First-principles data

TaVO5 (tantalum vanadium oxide) [Pnma] by B3LYP → theoretical maximum gap around the Fermi energy 3.876 eV, theoretical gap between the highest occupied and lowest unoccupied levels 3.876 eV
In3Sn intermetallic [Pm-3m], C_i (q = 0) center, simulation box of 32 atoms by HSEsol (remark: doubtful) → density of states within about 0.4 eV of the Fermi energy 0.425 states/eV per atom
SrGe2 [R-3m], (11-20) surface, 4.1 Å film by r2SCAN meta-GGA → theoretical electronic band gap 0.0 eV
HfTiAuCu [P4mm] by MACE-MPA-0 (machine-learned potential) → Voigt–Reuss–Hill shear modulus 66.53 GPa, modulus of elasticity (Hill average) 174.1 GPa, C11 208.6 GPa, C12 135.0 GPa, C13 117.1 GPa, C33 208.5 GPa